Calculated properties

crystal; space group; case; theory; remark; surface energy [J/m2]; lab value
(110)-oriented zinc-blende gallium arsenide surface; -; 10.0 Å film; r2SCAN; -; 0.72; surface energy = 0.86 J/m² (zinc-blende, (110) face)
(100)-oriented Ni2Cu5 surface; C2/m; 12.4 Å film; PET-OMat-S (machine-learned potential); -; 1.86; -
(001)-oriented theta-alumina surface; C2/m; 10.9 Å film; PBEsol; -; 1.68; Al2O3 (phase not stated): mean surface energy = 0.905 J/m² (face)
(001)-oriented distrontium cuprate surface; Immm; 19.1 Å film; MACE-MPA-0 (machine-learned potential); -; 0.51; -
(111)-oriented Al3Ni surface; Pm-3m; 11.1 Å film; PBE; -; 0.62; -
Cd2ZnTe3; Cmc21; (110) surface, 13.2 Å film; RPBE; doubtful: it includes the strain energy of another functional's geometry; 0.15; -
LuInO3; R-3; (10-11) surface, 9.2 Å film; r2SCAN; -; 1.95; -
Ga2AlAs3; Imm2; (100) surface, 8.0 Å film; PET-OMAD-S (machine-learned potential); -; 0.68; -
ScLuO3; C2/m; (001) surface, 11.7 Å film; PBE; -; 0.93; -
TiO2-II; Pbcn; (001) surface, 12.2 Å film; Buckingham (force field); -; 1.90; TiO2 (rutile, P42/mnm): mean surface energy = 2.2 J/m² (calorimetry)
CdZn4Se5; I-4m2; (100) surface, 8.2 Å film; LDA; doubtful: it includes the strain energy of another functional's geometry; 0.48; -
fluorite-type CoSi2; Fm-3m; (110) surface, 9.4 Å film; r2SCAN; -; 1.96; -